DFT results

1. monoclinic CaY2HfP4 [P2/m, #10], Hf_Y[0] (site 1 of 2), 32-site supercell: MVS density of states within about 0.4 eV of the Fermi energy 0.116 states/eV per atom
2. orthorhombic Mg2YPd [Cmcm, #63], Au_Pd, 1 out of 6: r²SCAN+SOC density of states within about 0.4 eV of the Fermi energy 0.529 states/eV per atom
3. cubic TaIrCu4 [F-43m, #216]: HSE06 density of states within about 0.4 eV of the Fermi energy 0.155 states/eV per atom
4. orthorhombic Ca2Ag4Al5 [Fmmm, #69], Cd_Al (site 3 of 3), 1 out of 15: HSE12s density of states within about 0.4 eV of the Fermi energy 0.282 states/eV per atom
5. rhombohedral Ba8Sr6Ir [R-3, #148], V_Sr[0], 30-site supercell: r2SCAN density of states within about 0.4 eV of the Fermi energy 1.248 states/eV per atom
6. beta1-Cu3Al [Fm-3m, #225], Si_Cu (next to 4 Al and 4 Cu), 1 out of 24: r²SCAN+rVV10 density of states within about 0.4 eV of the Fermi energy 0.249 states/eV per atom
7. hexagonal Ti2Cu3Al [P63/mmc, #194], Al_Ti[0], 36-site supercell: HSE06 density of states within about 0.4 eV of the Fermi energy 0.416 states/eV per atom, spin polarisation near the Fermi level -0.24 %, net spin magnetic moment per cell 17.03 μB, maximum spin magnetic moment on a single atom 1.312 μB
8. AlB2-type YB2 [P6/mmm], Ti substituting for Y, 1 in 8: PBEsol density of states within about 0.4 eV of the Fermi energy 0.340 states/eV per atom
9. tetragonal CrFe2GaC [P4/mmm, #123], V_Cr[0], 30-site supercell: PBEsol density of states within about 0.4 eV of the Fermi energy 0.894 states/eV per atom, spin polarisation near the Fermi level -17.53 %, net spin magnetic moment per cell 16.84 μB, maximum spin magnetic moment on a single atom 1.383 μB
10. A15 V3Pd, Co_V, 1 out of 24: PBEsol density of states within about 0.4 eV of the Fermi energy 1.300 states/eV per atom
11. Ta3NiS6 [P6322], Mn substituting for Ni, 1 in 4: HSE06 (remark: doubtful: the cell isn't fully relaxed) density of states within about 0.4 eV of the Fermi energy 0.244 states/eV per atom, spin polarisation near the Fermi level 34.82 %, net spin magnetic moment per cell 8.477 μB, maximum spin magnetic moment on a single atom 4.044 μB
12. tetragonal Pt8Al21 [I41/a, #88], Co_Pt (10-fold site), 1 out of 16: MN12-SX density of states within about 0.4 eV of the Fermi energy 0.171 states/eV per atom
13. Mn5Si3-type Zr5Si3, Sn_Si, 1 out of 12: OFR2 density of states within about 0.4 eV of the Fermi energy 0.537 states/eV per atom
14. Ti3Se4 [P63/m], W substituting for Ti, 1 in 12: r2SCAN (remark: doubtful: the average over energy may be far from the value at the Fermi level itself, and can even change the other way) density of states within about 0.4 eV of the Fermi energy 0.594 states/eV per atom
15. cubic Nb3Te [Pm-3n, #223], Re_Nb, 1 out of 24: HSE06 density of states within about 0.4 eV of the Fermi energy 0.433 states/eV per atom
16. rhombohedral Zr4P3S [R-3m, #166], V_S[0], 32-site supercell: OFR2 density of states within about 0.4 eV of the Fermi energy 0.495 states/eV per atom
17. Ti2V11 [R-3m]: LDA density of states within about 0.4 eV of the Fermi energy 1.318 states/eV per atom
18. Nb14WFe [P4/mmm]: r²SCAN-L density of states within about 0.4 eV of the Fermi energy 1.183 states/eV per atom
19. Ti3Nb3Si4 [Amm2], neutral Ti vacancy (6-fold site), 30-atom cell: r²SCAN+D3(BJ)-ATM density of states within about 0.4 eV of the Fermi energy 0.508 states/eV per atom
20. monoclinic Al3In2GaN2As4 [Cm, #8]: PBEsol density of states within about 0.4 eV of the Fermi energy 0.198 states/eV per atom
21. tetragonal TaNb14Rh [P4/mmm, #123], Rh_Nb[0] (site 5 of 5), 32-site supercell: r²SCAN+SOC density of states within about 0.4 eV of the Fermi energy 1.001 states/eV per atom
22. 2H-VSe2, Se_i[0], 24-site supercell: rVV10 density of states within about 0.4 eV of the Fermi energy 0.681 states/eV per atom, spin polarisation near the Fermi level -1.78 %, net spin magnetic moment per cell 0.363 μB, maximum spin magnetic moment on a single atom 0.184 μB
23. trigonal ordered PdSe1.5S0.5 [P-3m1, #164]: vdW-DF3-opt1 density of states within about 0.4 eV of the Fermi energy 0.391 states/eV per atom
24. cubic CuZnAs [F-43m, #216]: MS-B86bl density of states within about 0.4 eV of the Fermi energy 0.237 states/eV per atom
25. rhombohedral Hf2BTe [R-3m, #166]: MS-PBEl density of states within about 0.4 eV of the Fermi energy 0.397 states/eV per atom
26. rhombohedral IrPt3Sb8 [R-3, #148]: AM05 density of states within about 0.4 eV of the Fermi energy 0.392 states/eV per atom
27. trigonal HfNi2As2 [P-3m1, #164], V_Hf[0], 30-site supercell: r2SCAN density of states within about 0.4 eV of the Fermi energy 0.589 states/eV per atom
28. rhombohedral Pt3Cu4Al [R3m, #160]: PBEsol density of states within about 0.4 eV of the Fermi energy 0.562 states/eV per atom
29. AlB2-type MnB2 [P6/mmm], Co substituting for Mn, 1 in 8: PBEsol density of states within about 0.4 eV of the Fermi energy 0.362 states/eV per atom, spin polarisation near the Fermi level 20.81 %, net spin magnetic moment per cell 1.998 μB, maximum spin magnetic moment on a single atom 2.142 μB
30. trigonal Mg2Pd4In3 [P-3m1, #164], Mg_Pd[0] (8-fold site), 36-site supercell: HSE06 density of states within about 0.4 eV of the Fermi energy 0.274 states/eV per atom
31. hexagonal Ti5Ru [P63/mmc, #194]: r2SCAN density of states within about 0.4 eV of the Fermi energy 1.323 states/eV per atom
32. Mn3AlTe6 [P1]: r2SCAN density of states within about 0.4 eV of the Fermi energy 0.438 states/eV per atom, spin polarisation near the Fermi level 40.71 %, maximum spin magnetic moment on a single atom 3.913 μB